First-principles data

compound & symmetry & system & functional & remark & result & measured \\
\hline
ZrNi$_4$Ag & No. 216 & (001) biaxial strain, ε = +2.4% & DFT (r2SCAN) & - & ρ(300 K) 13.5 uOhm cm & - \\
Li$_2$BaSnTe$_2$Se$_2$ & No. 42 & - & PET-OMat-S (machine-learned potential) & - & bulk modulus B$_0$ 25 GPa & - \\
B1 indium(II) selenide & - & +2.25% (001) biaxial strain, out-of-plane dimension fixed & PBEsol+SOC & without LO-TO splitting & top zone-centre optical mode 103 1/cm & unstrained InSe (γ (3R), R3m): highest zone-centre phonon = 225 cm⁻¹ (single crystal, A1 nonpolar mode, Raman scattering) \\
La$_2$Bi & No. 139 & - & rMS-RPBEl & - & formation energy from the elements -0.81 eV per atom & - \\